DFT results

## Rb2LiAlCl6 (space group Fm-3m)
MACE-MPA-0 (machine-learned potential) results
remark: without LO-TO splitting
top optical phonon: 329 cm-1